Simulation summary

Crystal, Space group, Case, Functional, Remark, Result
Bi2O2S, Pnnm, -, DFT-LDA, -, calculated bandgap energy 0.81 eV
Ag₇Pb₃, "C2/m, No. 12", under 10 GPa pressure, rMS-RPBEl, -, mean density of states in a window of roughly ±0.2 eV centred on EF 0.285 states/eV per atom
Ni₄AgSn, "C2/m, No. 12", -, GGA-PBEsol, "doubtful: the average over energy may be far from the value at the Fermi level itself, and can even change the other way", mean density of states in a window of roughly ±0.2 eV centred on EF 0.914 states/eV per atom
Mo₂In₂C, "P6₃/mmc, No. 194", "(0001) biaxial strain, ε = +1%", r2SCAN meta-GGA, -, mean density of states in a window of roughly ±0.2 eV centred on EF 0.489 states/eV per atom; energy relative to the unstrained structure 2.703 meV/atom; mean biaxial stress (tension positive) 2.644 GPa
VMoB, "Cmcm, No. 63", -, r2SCAN meta-GGA, -, formation energy -0.55 eV/atom
La2FeAlO6, P4/mmm, -, DFT-LDA, -, mean density of states in a window of roughly ±0.2 eV centred on EF 0.272 states/eV per atom; spin polarization around the Fermi energy -69.68 %; largest local magnetic moment (spin contribution) 3.629 Bohr magnetons
MnTaSe3, P21/m, at 2 GPa, DFT-LDA, -, mean density of states in a window of roughly ±0.2 eV centred on EF 0.533 states/eV per atom; largest local magnetic moment (spin contribution) 3.060 Bohr magnetons
Pd₂AuCuSn₄, "P3̄m1, No. 164", -, DFT-LDA, -, mean density of states in a window of roughly ±0.4 eV centred on EF 0.358 states/eV per atom